First-principles data

- V-phase AlSc$_{2}$Si$_{2}$, geometry optimized at the r²SCAN level: HSE06 ballistic conductance per area (across the (001) plane) 0.362 ×10¹⁵ S/m², ballistic conductance per area (across the (100) plane) 0.322 ×10¹⁵ S/m², ballistic conductance per area (across the (110) plane) 0.300 ×10¹⁵ S/m², ballistic conductance per area (across the (101) plane) 0.343 ×10¹⁵ S/m², ballistic conductance per area (across the (111) plane) 0.336 ×10¹⁵ S/m²
- Au$_{2}$Si$_{2}$Y in I4/mmm, No. 139, geometry optimized at the r²SCAN level: PBEsol ballistic conductance per area (across the (001) plane) 0.458 ×10¹⁵ S/m², ballistic conductance per area (across the (100) plane) 0.432 ×10¹⁵ S/m², ballistic conductance per area (across the (110) plane) 0.429 ×10¹⁵ S/m², ballistic conductance per area (across the (101) plane) 0.446 ×10¹⁵ S/m², ballistic conductance per area (across the (111) plane) 0.434 ×10¹⁵ S/m²